crystal & system & method & remark & result \\
\hline
gaseous CoMe(CO) & name: carbonyl(methyl)cobalt & CCSD(T)//ωB97X-D3(BJ) & not checked against measurements & vertical IP 8.46 eV; adiabatic ionization energy (AIE) 7.96 eV; electron affinity at the fixed neutral geometry 1.05 eV; adiabatic electron affinity (AEA) 1.37 eV; anion vertical electron detachment energy (VEDE) 1.46 eV \\
Ni(PF$_{3}$)$_{4}$ on (010)-oriented NiSi with a mixed Ni/Si terminating layer (crystal axes chosen so that b < a < c) & - & detailed balance with unit sticking on r2SCAN+rVV10//rev-vdW-DF2 & the same calculation in rev-vdW-DF2 missed its lab check on binding energies; the surface itself rearranges & common logarithm of the desorption rate coefficient k$_{des}$ in s⁻¹ at 200 °C 12.2; common logarithm of the desorption rate coefficient k$_{des}$ in s⁻¹ at 300 °C 13.1; common logarithm of the desorption rate coefficient k$_{des}$ in s⁻¹ at 400 °C 13.6 \\
atomic H adsorbed on GaN(0001), with H on three in four of the top Ga atoms & adsorbate loading of 0.95 per nm² & r2SCAN+rVV10 & the slab has an unscreened polarization field; at best metastable, as a reacted form is lower in r2SCAN+rVV10; a bond of the surface opens & adsorbate net charge from Bader analysis 0.38 e; vacuum energy level shift on adsorption -0.13 eV; size of the Hirshfeld-partitioned spin moment on the adsorbed species 0.02 μB \\
adsorbed SiCl$_{2}$I$_{2}$ on Si-terminated TaSi$_{2}$(10$\bar{1}$2) & - & optB88-vdW//rev-vdW-DF2 & the same calculation in rev-vdW-DF2 missed its lab check & binding energy to the surface (negative if bound) -0.65 eV; E$_{f}$ (vs. HCl(g), SiH$_{4}$(g), HI(g), H$_{2}$(g)) -3.60 eV \\